We ran r²SCAN on NiFeMnSi (space group No. 216) and found that its free-carrier plasma energy without interband screening is 4.57 eV, its lowest plasmon energy is 19.03 eV, its α_s (opaque sample) is 49 %, its luminous transmittance of a 10 nm thick film is 21 % and its average interband ε₂ between 800 and 2500 nm is 14.

We ran r²SCAN on Au6SrGe2 (space group No. 12) and found that its free-carrier plasma energy without interband screening is 4.74 eV, its lowest principal unscreened plasma frequency is 4.18 eV, its lowest plasmon energy is 10.33 eV, its −ε′/ε″ (633 nm) is 0.43, its α_s (opaque sample) is 36 % and its luminous transmittance of a 10 nm thick film is 26 %.

We ran r²SCAN on V6AuGa (space group Pm-3) and found that its free-carrier plasma energy without interband screening is 2.07 eV, its lowest plasmon energy is 17.39 eV, its α_s (opaque sample) is 38 %, its luminous transmittance of a 10 nm thick film is 16 % and its average interband ε₂ between 800 and 2500 nm is 49.

We ran r²SCAN on HfZrZn2 (space group P4/mmm) and found that its free-carrier plasma energy without interband screening is 2.30 eV, its lowest plasmon energy is 15.67 eV, its α_s (opaque sample) is 45 %, its luminous transmittance of a 10 nm thick film is 17 %, its hyperbolic window width is 0.00 eV and its average interband ε₂ between 800 and 2500 nm is 32.

We ran r²SCAN on Ni2CoAl (space group I4/mmm) and found that its free-carrier plasma energy without interband screening is 5.26 eV, its lowest principal unscreened plasma frequency is 4.82 eV, its lowest plasmon energy is 19.24 eV, its −ε′/ε″ (633 nm) is 0.33, its α_s (opaque sample) is 36 % and its luminous transmittance of a 10 nm thick film is 20 %.

We ran r²SCAN on Y2ScCu6 (space group P6/mmm) and found that its free-carrier plasma energy without interband screening is 5.35 eV, its lowest principal unscreened plasma frequency is 4.49 eV, its lowest plasmon energy is 12.48 eV, its −ε′/ε″ (633 nm) is 1.5, its α_s (opaque sample) is 30 % and its luminous transmittance of a 10 nm thick film is 48 %.

When Ir12Hf3Sc (space group No. 123) is calculated with r²SCAN, the free-carrier plasma energy without interband screening is 5.66 eV, the lowest principal unscreened plasma frequency is 5.36 eV, the lowest plasmon energy is 13.94 eV, the −ε′/ε″ (633 nm) is 0.01, the α_s (opaque sample) is 38 % and the luminous transmittance of a 10 nm thick film is 23 %.

When Zn5Au2La (space group No. 71) is calculated with r²SCAN, the free-carrier plasma energy without interband screening is 5.62 eV, the lowest principal unscreened plasma frequency is 4.73 eV, the lowest plasmon energy is 11.85 eV, the −ε′/ε″ (633 nm) is 0.70, the α_s (opaque sample) is 29 % and the luminous transmittance of a 10 nm thick film is 23 %.

When ScIr4B (space group P6/mmm) is calculated with r²SCAN, the free-carrier plasma energy without interband screening is 3.61 eV, the lowest principal unscreened plasma frequency is 3.28 eV, the lowest plasmon energy is 15.66 eV, the −ε′/ε″ (633 nm) is 0.24, the α_s (opaque sample) is 35 % and the luminous transmittance of a 10 nm thick film is 17 %.

When Bi2In (space group No. 139) is calculated with r2SCAN+rVV10, the free-carrier plasma energy without interband screening is 6.85 eV, the lowest principal unscreened plasma frequency is 3.84 eV, the lowest plasmon energy is 13.80 eV, the −ε′/ε″ (633 nm) is 0.40, the α_s (opaque sample) is 28 % and the luminous transmittance of a 10 nm thick film is 12 %.

We ran r²SCAN on Sn3Pt4YSr2 (space group No. 115) and found that its free-carrier plasma energy without interband screening is 3.44 eV, its lowest principal unscreened plasma frequency is 2.36 eV, its lowest plasmon energy is 12.30 eV, its −ε′/ε″ (633 nm) is 0.17, its α_s (opaque sample) is 44 % and its luminous transmittance of a 10 nm thick film is 39 %.

We ran r²SCAN on CuZrGeAs (space group No. 129) and found that its free-carrier plasma energy without interband screening is 3.08 eV, its lowest principal unscreened plasma frequency is 1.77 eV, its lowest plasmon energy is 18.15 eV, its α_s (opaque sample) is 47 %, its luminous transmittance of a 10 nm thick film is 22 % and its hyperbolic window width is 0.00 eV.

When Pd5CaAs2 (space group No. 71) is calculated with r²SCAN, the free-carrier plasma energy without interband screening is 3.31 eV, the lowest principal unscreened plasma frequency is 2.93 eV, the lowest plasmon energy is 14.30 eV, the −ε′/ε″ (633 nm) is 0.09, the α_s (opaque sample) is 44 % and the luminous transmittance of a 10 nm thick film is 33 %.

When Al4AuSr2Si3 (space group No. 115) is calculated with r²SCAN, the free-carrier plasma energy without interband screening is 4.20 eV, the lowest principal unscreened plasma frequency is 1.15 eV, the lowest plasmon energy is 13.58 eV, the α_s (opaque sample) is 39 %, the luminous transmittance of a 10 nm thick film is 22 % and the hyperbolic window width is 0.60 eV.

We ran r²SCAN on SnSc6S4 (space group No. 63) and found that its free-carrier plasma energy without interband screening is 2.37 eV, its lowest principal unscreened plasma frequency is 1.96 eV, its lowest plasmon energy is 18.15 eV, its −ε′/ε″ (633 nm) is 0.80, its α_s (opaque sample) is 43 % and its luminous transmittance of a 10 nm thick film is 52 %.

We ran r²SCAN on ordered Mg0.25Zn0.75Au (space group No. 123) and found that its free-carrier plasma energy without interband screening is 8.79 eV, its lowest principal unscreened plasma frequency is 8.55 eV, its −ε′/ε″ (633 nm) is 0.94, its α_s (opaque sample) is 18 %, its luminous transmittance of a 10 nm thick film is 21 % and its hyperbolic window width is 0.00 eV.